DFT results

* the reaction cyclo[C(CH2CH)CH(O)CHCHCHCH]* + O* → cyclo[C(CHCH)CH(O)CHCHCHCH]* + OH* on Ru(10-11): RPBE//rev-vdW-DF2 activation energy E$_{a}$ (reference: reactants adsorbed separately) 1.49 eV